First-principles data

Ag2BeSiSe2S2 [P1, No. 1] by HSE → calculated band gap 2.94 eV
MgTi4C3N2 [C2/m, No. 12] by r²SCAN → calculated band gap 0.00 eV
KHg4Ga5Se6S6 [P1, No. 1] by r²SCAN → calculated band gap 1.49 eV
HgIn4Ge4Si5As6 [Cc, No. 9] by HSE → calculated band gap 0.94 eV
Na2CeHgF8 [P4/nmm] by r²SCAN → calculated band gap 2.60 eV
Al2Ge2O7 [Fdd2, No. 43] by r²SCAN → calculated band gap 4.24 eV
LiLa3SnTe3 [Pm-3m, No. 221] by r2SCAN+rVV10 → calculated band gap 0.00 eV
Sr4Sb2S [I-42d, No. 122] by HSE → calculated band gap 1.65 eV
NaNbO3 [R3c] by GGA-PBEsol → calculated band gap 2.73 eV [expt.: NaNbO3 (perovskite, Pbcm): band gap 3.3 eV]
CaBi2O4 [C2/m] by r2SCAN+U → calculated band gap 3.16 eV
InGeAsS [P63mc] by HSE → calculated band gap 1.24 eV
K2Na2TlHg2VSe6S2 [P2, No. 3] by HSE → calculated band gap 2.06 eV
ScInSe3 [Cmc21, No. 36] by DD-r2SCANH with spin-orbit coupling → calculated band gap 2.21 eV
Pd5CuAu3In [C2/m] by r²SCAN → calculated band gap 0.00 eV
Cd4(SH)S3Br [P21/m, No. 11] by HSE → calculated band gap 2.57 eV
Cs2MgBr2Cl2 [I4/mmm, No. 139] by HSE → calculated band gap 5.29 eV
In4Se3S [P63mc] by r2SCAN+rVV10 → calculated band gap 0.90 eV
magnesium sulphide (MgS) [Cm, No. 8] by HSE → calculated band gap 1.46 eV
Cs15Ca16CrI16Br32 [Cm, No. 8] by r2SCAN0 → calculated band gap 4.17 eV
Cs3Lu2Cl9 [R-3c, No. 167] by HSE → calculated band gap 6.61 eV
K8Zn4Ge4O15 [P21, No. 4] by HSE → calculated band gap 4.08 eV
Rb2Mg7Mo12O32 [R-3m, No. 166] by HSE → calculated band gap 2.77 eV
Sb3O4F7 [P21/m] by r2SCAN+rVV10 → calculated band gap 2.25 eV
RaHfS3 [Pnma] by DD-r2SCANH with spin-orbit coupling → calculated band gap 1.92 eV